MFM capacitor at V = 0 (film: Pca21 Hf0.5Zr0.5O2 (001), both electrodes: TiN (111) with N termination), 8 cation planes thick, ordered alloy, rock-salt TiN strained to fit the film, abrupt single-domain model, polarization counted from cubic fluorite, with 1 O removed for each outermost cation at its top interface, polarized away from the top interface by PBEsol on r2SCAN+rVV10 geometries (remark: the same calculation in HSE06 missed its lab check) → electron barrier Φe at the interface with negative bound polarization charge 2.03 eV, electron barrier Φe at the interface with positive bound polarization charge 3.98 eV, hole Schottky barrier height with polarization pointing away from the interface 2.11 eV, Schottky barrier for holes ΦBp (P toward the contact) 0.15 eV
wurtzite-phase Al0.67Sc0.33N (0001) layer between two grounded Ti-terminated TiN (111) contacts, 8 cation planes thick, ordered alloy with zigzag chains of the rarer cation, rock-salt TiN strained to fit the film, abrupt single-domain model, with Hf in place of all the outermost cations at its top interface, polarized toward the top interface by PBEsol on r2SCAN+rVV10 geometries (remark: the same calculation in HSE06 missed its lab check; the electrode is strained by up to 5.6%) → electron barrier Φe at the interface with negative bound polarization charge 0.35 eV, electron barrier Φe at the interface with positive bound polarization charge 0.69 eV, hole Schottky barrier height with polarization pointing away from the interface 2.41 eV, Schottky barrier for holes ΦBp (P toward the contact) 2.07 eV
shorted metal-ferroelectric-metal structure of Pca2_1 Hf0.5Zr0.5O2(111) with Ru(0001) as top and bottom electrodes, 6 cation planes thick, ordered alloy, hcp Ru strained to fit the film, abrupt single-domain model, polarization counted from cubic fluorite, with In in place of all the outermost cations and 1/2 O removed for each outermost cation at its top interface, polarized away from the top interface by HSE06 band edges on the r2SCAN+rVV10 line-up (remark: this method missed its lab check) → electron barrier Φe at the interface with negative bound polarization charge 3.09 eV, electron barrier Φe at the interface with positive bound polarization charge 2.43 eV, hole Schottky barrier height with polarization pointing away from the interface 2.60 eV, Schottky barrier for holes ΦBp (P toward the contact) 3.26 eV
(0001)-oriented wurtzite Al0.67Sc0.33N between shorted (111)-oriented platinum electrodes, thickness 8 cation planes, zigzag-ordered alloy, fcc Pt electrode strained to the film, abrupt single-domain model, top-interface electrode layer adjacent to the film made entirely of Ta, polarization oriented away from the top interface by PBEsol with a finer k-mesh on r2SCAN+rVV10 geometries (remark: the same calculation in HSE06 missed its lab check; an electrode reconstructed) → electron barrier Φe at the interface with negative bound polarization charge 0.57 eV, electron barrier Φe at the interface with positive bound polarization charge 1.94 eV, hole Schottky barrier height with polarization pointing away from the interface 2.35 eV, Schottky barrier for holes ΦBp (P toward the contact) 0.98 eV